First-principles data

DFT (r2SCAN) gives MnFePt2Ni8 (C2/m) a net magnetic moment μ of 1.14 μB/atom.